{"compound": "cubic TiIrCo4", "space_group": "F-43m, cubic", "system": "+1.2% uniaxial strain along [001]", "method": "DFT-r2SCAN", "remark": "doubtful", "density of states within about 0.2 eV of the Fermi level [states/eV per atom]": 0.741, "spin polarisation near the Fermi level [%]": -29.53, "largest spin moment on one atom [μB]": 1.919}
{"compound": "PtPd2Ge4", "space_group": "R-3m", "method": "r2SCAN+rVV10", "formation energy [eV per atom]": -0.29}
{"compound": "Ta2Si3", "space_group": "C2/m", "method": "DFT-PBEsol", "formation energy [eV per atom]": -0.39}
{"compound": "trigonal Sr3Ga3Ge2TaO14", "space_group": "P321, trigonal", "system": "+3% biaxial strain in the (0001) plane, other dimensions held", "method": "DFT-PBEsol", "remark": "doubtful: two programs disagree under PBEsol", "energy relative to the unstrained cell [meV/atom]": 14.71}
{"compound": "tetragonal Np2Rh2Sn", "space_group": "P4/mbm, tetragonal", "system": "+1% uniaxial strain along [001]", "method": "DFT-PBEsol", "lattice constant a [Å]": 7.413, "lattice constant c [Å]": 3.604, "density [g/cm³]": 13.39, "mean distance to the nearest neighbour [Å]": 2.765, "shortest distance from Rh to its first shell of neighbours [Å]": 2.739, "longest distance from Rh to its first shell of neighbours [Å]": 2.904}
{"compound": "orthorhombic Sr3SnTe4", "space_group": "Pmm2, orthorhombic", "method": "DFT-PBEsol", "volume [Å³ per atom]": 35.2}
{"compound": "tetragonal Pd5Cu4", "space_group": "I4/mmm, tetragonal", "method": "EAM (force field)", "shear modulus (Hill average) [GPa]": 42.09, "Young's modulus (Hill average) [GPa]": 116.0, "elastic constant C11 [GPa]": 233.0, "elastic constant C12 [GPa]": 99.44, "elastic constant C13 [GPa]": 144.3, "elastic constant C33 [GPa]": 181.3}
{"compound": "monoclinic InSiGe2C3N", "space_group": "Pm, monoclinic", "system": "on the lattice of GaSiGe2C3N", "method": "DFT-PBEsol", "mean electron effective mass [electron masses]": 0.37}
{"compound": "rhombohedral NaSc2AsO6", "space_group": "R3, rhombohedral", "method": "DFT-PBEsol", "shear modulus (Hill average) [GPa]": 65.73, "Young's modulus (Hill average) [GPa]": 168.7, "elastic constant C11 [GPa]": 246.8, "elastic constant C12 [GPa]": 115.4, "elastic constant C13 [GPa]": 67.20}
{"compound": "tetragonal HfTiZr4Sn4", "space_group": "P4/m, tetragonal", "method": "DFT-r2SCAN", "remark": "doubtful", "lattice constant c [Å]": 3.937}
{"compound": "orthorhombic CrNi5", "space_group": "Cmmm, orthorhombic", "method": "DFT-PBEsol", "net magnetic moment [μB per atom]": 0.25}
{"compound": "orthorhombic Cu2Co2In3Sn", "space_group": "Pmm2, orthorhombic", "method": "MACE-MPA-0 (machine-learned potential)", "remark": "without LO-TO splitting", "highest zone-center phonon frequency [cm⁻¹]": 202}
{"compound": "LuGa2Al4P7", "space_group": "Imm2", "system": "at 0.5 GPa", "method": "DFT-HSE06", "calculated band gap [eV]": 1.75}
{"compound": "orthorhombic ordered Zr0.5Ti0.5O2", "space_group": "Pmmm, orthorhombic", "system": "+1.2% uniaxial strain along [010]", "method": "DFT-PBEsol", "remark": "doubtful", "mean electron effective mass [electron masses]": 1.00}
{"compound": "monoclinic Ga3SiCP2N", "space_group": "Pm, monoclinic", "method": "DFT-PBEsol", "volume [Å³ per atom]": 14.9}
{"compound": "monoclinic Mn5B2", "space_group": "C2/c, monoclinic", "system": "+2% uniaxial strain along [010]", "method": "DFT-HSE06", "remark": "doubtful: the result may owe much to the strain of another method's geometry", "density of states within about 0.4 eV of the Fermi level [states/eV per atom]": 0.311, "spin polarisation near the Fermi level [%]": -18.87, "largest spin moment on one atom [μB]": 3.173}
{"compound": "tetragonal NbRu4Al3", "space_group": "I4/mmm, tetragonal", "method": "vdW-DF", "remark": "doubtful: it includes the strain energy of another functional's geometry", "formation energy [eV per atom]": -0.61}
{"compound": "monoclinic Mg2HgZnSe3S", "space_group": "Cm, monoclinic", "method": "DFT-r2SCAN", "volume [Å³ per atom]": 25.1}
{"compound": "tetragonal Cs5AuO2Te", "space_group": "P4/mmm, tetragonal", "system": "+1.5% uniaxial strain along [001], other dimensions held", "method": "revTPSS", "onset of strong absorption (10 per μm) [eV]": 2.796, "reflectance at 589 nm [%]": 13.65, "refractive index at 589 nm": 2.170, "extinction coefficient at 589 nm": 0.050, "refractive index at 193 nm": 1.427, "extinction coefficient at 193 nm": 0.975}
{"compound": "tetragonal PbCoS2", "space_group": "P4/nmm, tetragonal", "system": "spins alternating (100) planes", "method": "DFT-PBEsol", "density [g/cm³]": 7.420, "mean distance to the nearest neighbour [Å]": 2.400}
{"compound": "hexagonal Zr2FeIn3", "space_group": "P63/mmc, hexagonal", "system": "on the lattice of Zr2FeAl3", "method": "DFT-PBEsol", "elastic constant C13 [GPa]": 158.5, "elastic constant C33 [GPa]": 391.4, "elastic constant C44 [GPa]": 124.7, "Poisson's ratio (Hill average)": 0.291, "longitudinal speed of sound in a polycrystal [km/s]": 6.353, "transverse speed of sound in a polycrystal [km/s]": 3.446}
{"compound": "cubic VGaF3", "space_group": "Pm-3m, cubic", "system": "+1% biaxial strain in the (001) plane", "method": "PBEsol+U", "largest spin moment on one atom [μB]": 2.735}
{"compound": "MgTiHgGa", "space_group": "Pmmm", "method": "HSE12", "density of states within about 0.2 eV of the Fermi level [states/eV per atom]": 0.278, "mean Fermi velocity [10⁵ m/s]": 6.977}
{"compound": "orthorhombic YZnGa", "space_group": "Imm2, orthorhombic", "system": "-3% uniaxial strain along [001]", "method": "DFT-PBEsol", "longest distance from Y to its first shell of neighbours [Å]": 3.599, "mean transverse strain [%]": 0.774}
{"compound": "Mg3N2", "space_group": "P-3m1", "system": "-3% biaxial strain in the (11-20) plane", "method": "DFT-r2SCAN", "hole mass (harmonic mean over directions) [m_e]": 0.504, "energy relative to the unstrained cell [meV/atom]": 14.36, "mean in-plane stress, positive in tension [GPa]": -6.931}
{"compound": "monoclinic Na2BaSrB2O6", "space_group": "Cm, monoclinic", "method": "DFT-HSE06", "remark": "doubtful", "hole mass (harmonic mean over directions) [m_e]": 2.439}
{"compound": "trigonal SnPt2S4Se2", "space_group": "P3m1, trigonal", "system": "+1.5% biaxial strain in the (0001) plane, other dimensions held", "method": "HSE06+D3", "calculated band gap [eV]": 1.16}
{"compound": "rhombohedral AgCO3", "space_group": "R-3c, rhombohedral", "system": "+3% biaxial strain in the (0001) plane, other dimensions held", "method": "DFT-r2SCAN", "mean distance to the nearest neighbour [Å]": 1.504, "shortest distance from Ag to its first shell of neighbours [Å]": 2.359, "longest distance from Ag to its first shell of neighbours [Å]": 2.359}
{"compound": "rhombohedral Ag3Cu2NiIn2", "space_group": "R3m, rhombohedral", "system": "at 10 GPa", "method": "PET-OMAD-S (machine-learned potential)", "volume [Å³ per atom]": 14.5}
{"compound": "In4BPAs4", "space_group": "Imm2", "method": "SevenNet-0 (machine-learned potential)", "remark": "without LO-TO splitting", "highest zone-center phonon frequency [cm⁻¹]": 579}
{"compound": "orthorhombic Cu2CrSe4", "space_group": "Ama2, orthorhombic", "method": "SevenNet-0 (machine-learned potential)", "remark": "doubtful: it includes the strain energy of another functional's geometry", "formation energy [eV per atom]": -0.16}
{"compound": "orthorhombic Nb6CrOsRu4", "space_group": "Immm, orthorhombic", "method": "DFT-HSE06", "volume [Å³ per atom]": 15.4}